Simulation summary

When Ga substituting for Ge (site 2 of 4) in GeSi3 (R3m) (1 in 12) is calculated with GGA-PBE, the computed energy gap between occupied and unoccupied states is 0.000 eV.
We ran GGA-PBE on trigonal SnCSi (P3m1) and found that its computed energy gap between occupied and unoccupied states is 0.000 eV.